Task: estimate the HSE06 result for SrFeAlSe4 in P4/nbm (at 3 GPa).
Answer: magnetic moment 0.71 μ_B/atom

Q: What does HSE06 give for RbHg₂GaTe₄ in I222 (constrained to the RbHg₂InTe₄ lattice)?
A: The computed band-gap energy is 1.99 eV.